{"compound": "RhNi", "space_group": "R-3m, rhombohedral", "method": "LDA", "density of states within about 0.2 eV of the Fermi energy [states/eV per atom]": 1.989, "average Fermi velocity [10⁵ m/s]": 2.939, "spin polarisation in the vicinity of the Fermi level [%]": -5.44, "largest atomic spin magnetic moment [μB]": 0.134}
{"compound": "AuCuCd2Si2", "space_group": "F222", "method": "PBEsol", "density of states within about 0.2 eV of the Fermi energy [states/eV per atom]": 0.352}
{"compound": "Fe2Pt2Pd3", "space_group": "I4/mmm, tetragonal", "method": "WC", "density of states within about 0.2 eV of the Fermi energy [states/eV per atom]": 1.353, "spin polarisation in the vicinity of the Fermi level [%]": -18.81, "largest atomic spin magnetic moment [μB]": 2.887}
{"compound": "TaMoS4", "space_group": "P-6m2, hexagonal", "system": "(0001) in-plane biaxial strain of +1.2%", "method": "vdW-DF-cx", "density of states within about 0.2 eV of the Fermi energy [states/eV per atom]": 0.397}
{"compound": "WSi", "space_group": "Cmmm, orthorhombic", "system": "constrained to the TiSi lattice", "method": "optB88-vdW", "density of states within about 0.2 eV of the Fermi energy [states/eV per atom]": 0.769, "average Fermi velocity [10⁵ m/s]": 6.567}
{"compound": "Pb2GaVO6", "space_group": "P4/mmm", "method": "vdW-DF-cx", "remark": "doubtful", "density of states within about 0.2 eV of the Fermi energy [states/eV per atom]": 0.042}
{"compound": "CrW2CN2", "space_group": "Amm2, orthorhombic", "system": "+1% strain along [100], no Poisson relaxation", "method": "PBE", "density of states within about 0.2 eV of the Fermi energy [states/eV per atom]": 0.515, "strain energy per atom [meV atom⁻¹]": 2.747, "uniaxial stress (+ tensile, − compressive) [GPa]": 8.764}
{"compound": "Co2Pd", "space_group": "P-3m1, trigonal", "system": "(0001) in-plane biaxial strain of +1.5%", "method": "PBE", "density of states within about 0.2 eV of the Fermi energy [states/eV per atom]": 0.835, "average Fermi velocity [10⁵ m/s]": 3.833, "spin polarisation in the vicinity of the Fermi level [%]": -61.86, "largest atomic spin magnetic moment [μB]": 1.813}